Computed values

1. Zn4TiSiO8 (F-43m, No. 216): r2SCAN+rVV10 electron effective mass m* 0.34 mₑ
2. Cs2SiAsP (Ima2, No. 46): PBEsol electron effective mass m* 0.55 mₑ
3. ordered SnS0.5Se1.5 (C2/m, No. 12), two-dimensional structure, 2 layers: rSCAN (remark: doubtful) electron effective mass m* 0.33 mₑ
4. Mg3ZnCd2Te6 (P31m, No. 157): r²SCAN electron effective mass m* 0.14 mₑ
5. Y2LuScO6 (R3, No. 146): r²SCAN (remark: doubtful) electron effective mass m* 0.57 mₑ
6. Cu4OSe (P-43m, No. 215): PBE electron effective mass m* 0.51 mₑ
7. Zn5S4Se (Cm): PBEsol electron effective mass m* 0.15 mₑ
8. InGaSeTe (P3m1): r²SCAN electron effective mass m* 0.09 mₑ
9. MgCd7S4Te2Se2 (Pm): PBEsol electron effective mass m* 0.09 mₑ
10. ordered Hf0.75Zr0.25O2 (I-42m, No. 121): r²SCAN electron effective mass m* 0.87 mₑ
11. ordered GaSe0.5S0.5 (P3m1, No. 156): r2SCAN+D3(BJ) electron effective mass m* 0.55 mₑ
12. BN (Fmm2, No. 42), two-dimensional structure, 2 layers: rev-vdW-DF2 electron effective mass m* 0.45 mₑ
13. SnSi2Ge3 (Imm2): PBE (remark: doubtful: the gap is so narrow that the bands may be inverted) electron effective mass m* 0.12 mₑ
14. LiBiCl2Br2 (Cmmm, No. 65): PBE+D3(BJ) electron effective mass m* 0.58 mₑ
15. Ge2CO2 (I-4m2, No. 119), two-dimensional structure, 1 layer: LDA electron effective mass m* 0.32 mₑ
16. ordered AlP0.5As0.5 (R3m, No. 160): PBE+D3 electron effective mass m* 0.33 mₑ